low-density non-crystalline InGaZnO4 (mass density 5.24 g/cm³), O atom (bonded to 1 In, 2 Ga and 1 Zn; to 1 In, 1 Ga and 2 Zn without the defect; 3.51 Å from the defect) at interstitial H (charge -1; as a hydroxyl; nearest metals In at 2.6 Å, Zn at 2.6 Å, Ga at 3.0 Å, Ga at 3.0 Å and Ga at 3.1 Å) / r²SCAN (remark: not checked against measurements; a learned potential made the glass; metals trap two of the electrons, and in HSE06 such forms are almost never as stable as charge +1; without the cell's charged background, about 0.2 eV higher per unit of positive charge; with the core hole its sign may differ) / initial-state contribution to the O 1s binding energy shift from the average over O atoms in the defect-free film -0.56 eV / initial-state O 1s core-level binding energy shift relative to the same atom in the defect-free structure -0.12 eV